DFT results

Task: estimate the r2SCAN+rVV10 result for anatase-type TiO2 with Sn occupying 3 of the Ti sites in 8 formula units (one quasi-random cell, stress-free, space group P2) (remark: not checked against measurements).
Answer: average Sn bond length 2.043 Å, effective co-ordination number of tin 6, average Ti bond length 1.955 Å and effective co-ordination number of titanium 5.9

Q: What does r2SCAN+rVV10 give for SnO2 anatase (stress-free, space group I41/amd) (remark: not checked against measurements)?
A: The average Sn bond length is 2.059 Å and the effective co-ordination number of tin is 6.

Q: What does r2SCAN+rVV10 give for brookite TiO2 with 2 Sn for Ti in 8 formula units (one quasi-random cell, stress-free, space group Pc) (remark: not checked against measurements; the brookite cell's phonons weren't tested)?
A: The average Sn bond length is 2.044 Å, the effective co-ordination number of tin is 6, the average Ti bond length is 1.946 Å and the effective co-ordination number of titanium is 5.7.